First-principles data

| Formula | Case | Functional | Remark | Relaxed retained-O depth below the host's top atom, negative above it [Å] | Number of original slab bonds still broken between the remaining atoms after relaxation | Post-relaxation number of new bonds between the remaining slab atoms |
|---|---|---|---|---|---|---|
| restructured a-Si₃N₄ with NH₂ and NH | one impact of a neutral 5 eV O atom, incident along the normal, aimed at a point 0.1 Å from the highest Si atom, on a line that passes 0.60 Å from H 0.7 Å above the top and 0.66 Å from N at the top, slab at 0 K | r2SCAN molecular dynamics | not checked against measurements; a longer run might end differently; one trajectory, not a mean; a learned potential made the glass | 0.4 | 2 | 0.00 |